Calculations on W(CO)$_{6}$/Si$_{0.5}$Ge$_{0.5}$(100)-p(2×2), bare surface, buckled dimers (adsorbed without dissociation, 0.82/nm²) with r2SCAN+rVV10 (remark: one random arrangement of the alloy) yield a closest-contact distance between adsorbate O and surface Si atoms not bonded to each other of 3.22 Å.